When the etch step (*O)3Si(OH) + HF(g) + NH3(g) → (*O)2SiF(OH) + *OH + NH3(g) (HF breaking the Si-O back bond, with NH3 as the proton's relay) on amorphous SiO2 with 4.1 OH per nm² (at a site where one Si atom starts bonded to O at 1.60, O at 1.63, O at 1.64, O at 1.64 Å, 1.45 nm² cell) is calculated with ωB97M-V//r2SCAN+rVV10 with a CCSD(T) cluster correction (remark: r2SCAN+rVV10 missed its lab check on barriers; a better way to the gas may need less; a higher saddle may lie on the way; one patch of a glass that a learned potential made; one site of one small amorphous model; the saddle covers only a later part of the step; the surface is metastable, as it has a lower form), the E_a,overall (largest rise from any state to a later one, incl. desorption) is 0.78 eV.